Calculated properties

| compound | symmetry | case | method | remark | net magnetization [Bohr magnetons per atom] |
|---|---|---|---|---|---|
| FeIn2S4 | Fd-3m | +3.6% uniaxial strain along [001] | DFT-r2SCAN | - | 0.57 |
| VSSe | P-6m2 | - | PBE+D3(BJ) | - | 0.26 |
| rhombohedral Co2Fe | R3m | +1.5% biaxial strain parallel to (10-10) | vdW-DF2 | - | 1.93 |
| tetragonal CNTaV | P4/mmm | - | revPBE | - | 0.18 |
| Mn2GeB | Pmn21 | - | LDA (VWN) | - | 0.72 |
| hexagonal GeMnNi | - | ε_[1-100] = -1.5%, uniaxial | DFT-PBE | - | 0.98 |
| ReMnPt4Ga2 | R-3m | at 1.5 GPa | DFT-r2SCAN | doubtful: the cell may not be fully relaxed | 0.79 |
| monoclinic CoMnSb4 | P2/m | ε_[100] = +2%, uniaxial | DFT-PBEsol | - | 0.30 |